Simulation summary

At the RPBE level, a carbon dangling bond (C on a top-layer Si site, with three C neighbors) near the interface between SiO2 and the polar faces of 4H-SiC (model 4) (0.9 Å into the 4H-SiC from interface 1, the Si face, (0001), of 4H-SiC against SiO2, total charge 0, reaction: C• + H2S → C-SH + H) (remark: one path at one site in one model; the released atom ends up bonded, not free; not checked against measurements) shows an energy of the initial state relative to the neutral dangling bond alone and H2S in the gas of 2.27 eV, an energy of the transition state relative to the neutral dangling bond alone and H2S in the gas of 3.39 eV and an energy of the final state relative to the neutral dangling bond alone and H2S in the gas of 1.18 eV. According to DFT-r2SCAN, a Si dangling bond (backed by two Si and one O) near the interface of HfO2/SiO2 on Si(001) (0.6 Å into the Si from interface 1, the upper (001) face of Si against SiO2, total charge 0, reaction: Si• + H2S → Si-SH + H) (remark: one path at one site in one model; the released atom ends up bonded, not free; not checked against measurements) has an energy of the initial state relative to the neutral dangling bond alone and H2S in the gas of 0.73 eV and an energy of the final state relative to the neutral dangling bond alone and H2S in the gas of -0.33 eV. At the HISS level, a dangling bond on a Si atom with two Si-Ge bonds and one Si-O bond near the interface of a HfO2/SiO2 gate stack on Si0.75Ge0.25(001) pseudomorphically strained to Si (0.4 Å into the Si0.75Ge0.25 from interface 4, the lower (001) face of Si0.75Ge0.25 against SiO2, total charge 0, reaction: among the atoms of Si• + H2S, a step that breaks Hf-S and forms Si-S and Hf-H) (remark: one path at one site in one model; not checked against measurements) shows an energy of the initial state relative to the neutral dangling bond alone and H2S in the gas of -0.44 eV and an energy of the final state relative to the neutral dangling bond alone and H2S in the gas of 0.11 eV.